CaPb₃S₄ (space group #221)
functional: r2SCAN
E_form: -1.10 eV per atom

MnCr₅O₁₆ (space group #2)
functional: r²SCAN+U
calculated minimum direct energy gap: 0.76 eV

Ag₂SnTe₃ (space group #164)
functional: r²SCAN+rVV10
net magnetization: 0.00 μ_B/atom

Ba2H3PO4(HPO3)2 (space group P1)
functional: r2SCAN
E_form: -2.13 eV per atom

La₂CoNiI (space group #187)
functional: r2SCAN
remark: the magnetic order is undecided
maximum atomic magnetic moment μ_max: 1.21 μB
magnetisation μ0M: 0.00 T
unsigned degree of spin polarisation at EF: 0.0 %
min(E_non-FM) − EFM: -2 meV per magnetic atom

YBi₂O₄Cl (space group #123), temperature: 300
functional: r²SCAN+rVV10
r2SCAN-BTE phonon thermal conductivity at 300 K, maximised over all directions: 12.59 W/(m·K)
isotropic average of the lattice thermal conductivity tensor at 300 K without isotopic disorder (phonon Boltzmann equation, r2SCAN meta-GGA): 9.06 W/(m·K)
r2SCAN BTE 4ph share of heat-carrying phonon scattering at T = 300 K: 7 %
κ-weighted median phonon MFP (r2SCAN, BTE, 300 K): 32.3 nm

SrGe₃ (space group #139)
functional: r2SCAN
E_form: -0.28 eV per atom

EuPdBi (space group Pnma)
functional: r2SCAN
calculated bandgap: 0.00 eV

(H₃O)AlF₄ (space group #4)
functional: r²SCAN+rVV10
calculated density: 2.41 g/cm3
energy relative to the most stable decomposition products: 13 meV atom⁻¹
cohesive energy Ec: 4.39 eV per atom

NiFeReO6 (space group P42nm)
functional: r²SCAN+U
calculated density: 6.94 g/cm3

VNICl3 (space group P-1)
functional: r²SCAN+rVV10
net magnetization: 0.00 μ_B/atom

HgBrCl (space group #36)
functional: r²SCAN+D4
E_form: -0.69 eV per atom

MgBe₂N₂ (space group #164)
functional: HSE06
E_form: -1.13 eV per atom

MgPtGe (space group #62), spin polarisation off
functional: r2SCAN
elastic shear modulus: 30 GPa
tensile modulus: 82 GPa

Ag₂VO₄ (space group #74)
functional: r2SCAN
calculated density: 5.97 g/cm3
energy relative to the most stable decomposition products: 40 meV atom⁻¹
cohesive energy Ec: 4.46 eV per atom

Cs₂BiIO₆ (space group #225)
functional: HSE06
calculated bandgap: 2.31 eV

Dy₅Tl₃ (space group #193)
functional: PBE
remark: 4f moments left out
net magnetization: 0.00 μ_B/atom

WSi2N4 (space group P63/mmc)
functional: PBE
cell volume per atom: 11.4 A^3/atom

ordered Cs₀.₅Rb₀.₅SnI₃ (space group #225)
functional: r²SCAN+rVV10
E_form: -1.00 eV per atom

BaPbFe2O6 (space group P4/mmm)
functional: r2SCAN
calculated density: 7.72 g/cm3
energy relative to the most stable decomposition products: 69 meV atom⁻¹
cohesive energy Ec: 4.88 eV per atom
DOS at EF: 0.12 per eV per atom

Cs₃TlTeS (space group #2)
functional: optB86b-vdW
calculated density: 5.15 g/cm3
energy relative to the most stable decomposition products: 21 meV atom⁻¹

Cr₃TeO₈ (space group #71)
functional: r²SCAN+U
cell volume per atom: 10.2 A^3/atom

Na2(N3)F (space group C2/m)
functional: HSE06
calculated minimum direct energy gap: 5.88 eV

calcium nitride hydride (space group #227)
functional: r2SCAN
calculated density: 2.48 g/cm3
energy relative to the most stable decomposition products: -44 meV atom⁻¹
cohesive energy Ec: 3.77 eV per atom